Simulation summary

r2SCAN predicts that YAl3Ge3 (P6_3/mmc) has a volume of 21.8 Å³/atom. r2SCAN gives CaAuP (P6_3/mmc) a crystallographic density D_x of 7.14 g/cm³, a formation energy with respect to competing phases of -86 meV atom⁻¹, a cohesive energy E_c of 3.98 eV/atom and a density of states at the Fermi level of 0.05 per eV per atom. r2SCAN+DMFT at 600 K gives wolframite-type nickel(II) tungstate a share of a single magnetic ion species in the poorer gap edge's states by dynamical mean field theory (DMFT) of 7 %. r2SCAN+U predicts that LiNi2O4 (Imma) has a computed min. direct gap of 0.85 eV. HSE06 predicts that AgFe2InTe4 (I-42m) has a computed bandgap of 1.75 eV. HSE06 gives KPaO3 (Pm-3m) a computed min. direct gap of 5.36 eV. r2SCAN+rVV10 predicts that the Pd3Te4(100) surface (C2/m) has a workfunction of 4.95 eV. r2SCAN+U gives LiFeOF2 (C2/c) a volume of 10.9 Å³/atom. r2SCAN+rVV10 predicts that RaMg2Sb2 (P-3m1) has an E_form of -0.90 eV/atom. HSE06 predicts that Eu2OsH6 (Fm-3m) has a computed bandgap of 2.06 eV. r2SCANh predicts that Cr2(PO4)(P2O7) (C2/c) has an E_form of -2.35 eV/atom. r2SCAN predicts that Hf2NbFe8Al (P3m1) has a highest magnetic moment on any atom of 2.47 μB, a saturation magnetisation μ_0M_s of 1.05 T, an absolute spin polarisation at the Fermi level of 2 % and a magnetic energy difference ΔE = E_other − E_FM (lowest-energy other order) of 27 meV per magnetic atom. the RPA on the volume (on r2SCAN's orbitals) predicts that Sr4BiAsO (I4mm) has a volume in the random-phase approximation of 29.28 Å³/atom. r2SCAN+rVV10 predicts that AgCuZnGeTe4 (I-4) has a crystallographic density D_x of 6.01 g/cm³, a formation energy with respect to competing phases of 3 meV atom⁻¹ and a cohesive energy E_c of 3.08 eV/atom. r2SCAN+rVV10 predicts that the boron iodide(11-21) surface (P6_3/m) has a γ_surf of 0.14 J/m². rev-vdW-DF2 gives SmHI2 (P6_3/mmc) a volume of 27.4 Å³/atom. r2SCAN+DMFT at 600 K with a fixed double counting, paramagnetic predicts that L10 MnIr (P4/mmm) (double counting: fixed, bands: r2scan, kelvin: 600) has a PM-state E_gap (DMFT) of 0.0 eV, a largest long-time local moment (z component, paramagnetic DMFT) of 2.34 μB and a max. local √⟨m_z²⟩ (DMFT) of 2.92 μB. r2SCAN+U gives NiGaCrO4 (P4_122) an E_form of -2.03 eV/atom. r2SCAN gives Hf3Co4Si4 (Immm) (no spin) an incompressibility of 200 GPa. r2SCAN predicts that Ti6BAs2 (P-62m) has a modulus of rigidity (G) of 105 GPa and an E of 257 GPa. r2SCAN gives Hf2CoCuGe2 (Pmc2_1) (spin-paired calculation) a modulus of rigidity (G) of 89.8 GPa and an E of 228 GPa. In experiments on CuAlO2 (R-3m), the density is 5.104 g/cm³ (rhombohedral, X-ray). r2SCAN predicts that delafossite cuprous aluminate (R-3m) has a crystallographic density D_x of 5.14 g/cm³, a formation energy with respect to competing phases of -27 meV atom⁻¹ and a cohesive energy E_c of 5.58 eV/atom. r2SCAN+rVV10 predicts that Tl4Sn (R-3m) has a volume of 28.6 Å³/atom. r2SCAN+rVV10 gives perovskite cesium calcium chloride a modulus of rigidity (G) of 17 GPa and an E of 43 GPa.